Within AM05, Al4CoPt2 [R-3m] (+1.2% biaxial strain parallel to (0001)) is found to have a calculated band gap of 0.00 eV.
BrHTl [Immm] was studied in DFT-r2SCAN (remark: without LO-TO splitting), where its top optical phonon equals 4382 cm⁻¹.
Ru3RhSn8 [P422] (+2% biaxial strain in the (100) plane) was studied in HSEsol+SOC, where its density of states within about 0.4 eV of the Fermi level equals 0.403 states/eV per atom, its energy relative to the unstrained cell equals 11.98 meV/atom and its mean in-plane stress, positive in tension equals 4.901 GPa.
Within SCAN+rVV10, AlC2SnTi4 [P-6m2] is found to have a density of states within about 0.2 eV of the Fermi level of 0.342 states/eV per atom.